First-principles data

Compound  Space group  System  Theory  Remark  Effective mass of electrons [m_e]
Cd6S2Se3Te  Pm  [001] axis strained uniaxially by -1.6%  PBEsol+D3  -  0.07
C3H12GaN  R3m  -  r²SCAN+D4  doubtful  2.10